Simulation summary

## TlGeIO6 in P312
r²SCAN results
magnetic moment: 0.0 μB per atom

## CdAl2PoTe3 in P1
HSE06+D3 results
computed least direct gap: 2.38 eV
density: 5.74 g/cm³
energy above competing phases: 1 meV/atom

## α-BiB3O6 in C2
r²SCAN results
density: 4.93 g/cm³
energy above competing phases: 12 meV/atom
cohesive energy: 6.09 eV/atom
expt.: density 4.9 g/cm³

## Gd2O2ClF in Amm2
r²SCAN results
largest atomic moment: 6.85 μB
magnetisation: 0.00 T
lead of parallel spins over the best other order: -4 meV per magnetic atom